Computed values

Q: What does PBEsol give for PrPtPdMg (P63mc)?
A: The formation energy from the elements is -0.8 eV atom⁻¹.

Q: What does MS-PBEl give for Al1 Hf1 Pd1 Pt1 (F-43m)?
A: The formation energy from the elements is -1.0 eV atom⁻¹.